LDA gives ordered Pb$_{2}$Si$_{0.5}$Ge$_{2.5}$ in Imm2 (remark: doubtful: it includes the strain energy of another functional's geometry) a formation energy of 0.27 eV per atom.